Simulation summary

Q: What does r²SCAN give for a dilute solid solution of gallium in V<sub>3</sub>Te<sub>4</sub> (vanadium telluride) in C2/m, no. 12 (remark: it replaces V; with a chemical potential of -0.92 eV for the replaced atom)?
A: The solution energy E<sub>sol</sub> (elemental solute reference) is 0.03 eV.

Q: What does r²SCAN give for the (0 1 0) surface of Na<sub>3</sub>AlP<sub>2</sub> (sodium aluminum phosphide) in Ibam, no. 72 (terminated by Na over P, from the bulk band edges)?
A: The conduction band minimum below the vacuum level is 0.9 eV.

Task: estimate the HSE06 result for substitutional Li on the Be site in ordered BeTe<sub>0.6</sub>Se<sub>0.4</sub> in I-4m2, no. 119 (2a site at (0, 0, 0)).
Answer: (-1/0) thermodynamic transition level above the valence band edge 0.11 eV and (-1/0) thermodynamic transition level below the conduction band edge 2.55 eV

Task: estimate the r²SCAN result for CuFNbO<sub>3</sub> (0 0 1) in P-1, no. 2 (terminated by O over F, from the bulk band edges).
Answer: conduction band minimum below the vacuum level 6.5 eV

Task: estimate the r2SCAN with HSE06 band edges result for substitutional O on the N site in BeN<sub>4</sub>Si<sub>2</sub>Zn in I-4, no. 82 (at the allowed chemical potentials that minimize its formation energy) (remark: further charges may be stable).
Answer: formation energy at the VBM for charge state +1 -1.78 eV and formation energy at the VBM for charge state -1 7.62 eV

Task: estimate the r²SCAN result for fluorite-type H<sub>2</sub>Np (1 0 0) (terminated by a half-occupied layer of H over Np).
Answer: μ<sub>loc</sub> (topmost Np atoms) 3.47 Bohr magnetons

Task: estimate the HSE06 result for RuSbTe (1 0 0) in P2<sub>1</sub>, no. 4 (terminated by SbTe over 2 Ru, from the bulk band edges).
Answer: ionization potential (IP) 5.2 eV

Q: What does r2SCAN+U give for the (1 1 1) surface of BaCaCrF<sub>7</sub> (barium calcium chromium fluoride) in P2/c, no. 13 (terminated by F (out of 3 F) over 4 F, 2 F (out of 3 F) and CrF)?
A: The height of occupied surface states above the valence-band maximum (VBM) is 1.62 eV, the onset of empty surface states below the bulk CB edge is 0.11 eV and the tensile surface stress τ averaged over in-plane directions is 0.4 N/m.